DFT results

crystal & space group & method & long-wavelength birefringence in the independent-particle approximation & independent-particle refractive index in the long-wavelength limit \\
\hline
Sr3GeO5 & I4cm & r2SCAN with independent particles and HSE06's gap, at long wavelengths & 0.017 & 1.81 \\
Ga2MgSiN4 & I-42m & r2SCAN with independent particles and G0W0's gap, at long wavelengths & 0.016 & 2.07 \\